α-cristobalite SiO2(101) slab bearing 4.9 single silanols (≡Si-OH) per square nanometer of surface, band of the O-H stretch of OH bonded to Si (one mode per cell) at the reacting site before the step Ta-O-H* + HfCl4 → Ta-O-HfCl3* + HCl (earlier: TaCl5 binds at O-H and loses Cl as HCl, then H2O replaces the grafted group's Cl with OH, releasing HCl (four times)), supercell cross-section 1.6 nm² by rev-vdW-DF2 -> mean length of the stretching bonds 0.975 Å
wurtzite gallium nitride, In_{Ga}–Si_{Ga} pair, q = +1, point group C1 by RPBE at r2SCAN's lattice -> mean distance from Si to 4 N neighbours (for the defect's Si) 1.775 Å
thermal atomic layer deposition of NiAl from NiCl2 followed by AlH(CH3)2 on the Al-terminated NiAl(100) surface, doses: 10 Pa for 2 s then 100 Pa for 10 s, with 5 s purges by a mean-field microkinetic model on optB88-vdW//rev-vdW-DF2 (worse than guessing on published processes) (remark: this model missed its lab check; growth may be false or begin too cold, as the functionals may put it too far downhill; growth from the precursor alone may be false; saturation is unsure, as dense layers rebuild the surface; the cycles deposit an excess of the co-reactant's metal, off the film's composition, with solid C favoured; the amount may depend on the film's assumed reach; the co-reactant alone keeps depositing its own metal) -> net Al growth per cycle (200 °C) 9800 atoms/nm², net Ni growth per cycle (200 °C) 21 atoms/nm², net Al growth per cycle (300 °C) 140000 atoms/nm², net Ni growth per cycle (300 °C) 30 atoms/nm², net Al growth per cycle (400 °C) 78000 atoms/nm², net Ni growth per cycle (400 °C) 14 atoms/nm²
Pd2Si [P-62m], Li on Pd's site, the lowest of the inequivalent sites, rich limits set by the pure elements or spontaneous vacancies, ignoring other compounds by RPBE on r2SCAN geometries (remark: not checked against measurements) -> solution energy (Pd-rich, Li from bulk Li) -0.07 eV, solution energy (Si-rich, Li from bulk Li) -1.06 eV
ZnInGaO4 [R3m], As on O's site, ordered model, (1 Ga + 3 Zn)-coordinated O site, charge -1, no free-carrier scattering, 1e20 defects/cm³, averaged over directions by HSE06 (partly with r2SCAN force constants) + T-matrix and Boltzmann transport (remark: the same calculation in r2SCAN missed its lab check on dopants that give free carriers; the defect's scattering is probably a little low; the change in the bonds probably reaches beyond the atoms calculated; the real, disordered material conducts heat much less well) -> lattice thermal conductivity at 300 K (free paths limited by boundaries to 20 nm) 4.66 W/(m K), lattice thermal conductivity at 300 K (free paths limited by boundaries to 100 nm) 7.33 W/(m K), lattice thermal conductivity at 300 K (free paths limited by boundaries to 1000 nm) 11.6 W/(m K)
ordered Hf0.5Zr0.5O2 [Pc, monoclinic], Mg_{Hf}–Ti_{Hf} pair, polar orthorhombic phase, Hf and Zr in alternate (001) planes, charge -2, atom: Mg with 7 O at 2.05 to 2.52 Å, part of the defect by PBEsol ΔSCF on r2SCAN geometries (remark: such values missed their lab check, which had only other elements; the frozen core may make Mg's shifts 10 to 20% too large) -> core-level Mg 2p binding-energy shift (relative to Mg on Hf's site at charge -2) 0.10 eV
AlTi2N [P63/mmc, hexagonal], vacancy-mediated iron diffusion, occupying the Al lattice site, associated with a missing Al atom by PBEsol on r2SCAN geometries (remark: not checked against measurements) -> solute-vacancy binding energy (positive if they attract) -0.05 eV
bare Au(111), ordered monolayer of the phosphonic acid C4H11O3P (R-PO(OH)2 → RPO3* + H2, R = butyl) by rev-vdW-DF2 (remark: this kind of calculation missed its lab check; without the herringbone reconstruction) -> packing density with the lowest energy per molecule (out of 3.43, 3.92 and 4.58) 3.43 molecules/nm²